Calculated properties

mBJ predicts that O substituting for N in Mg2SnSiN4 in I-4 (1 in 16) has a calculated width of the largest electronic gap close to EF of 1.941 eV and a calculated highest occupied to lowest unoccupied eigenvalue gap of 0.221 eV.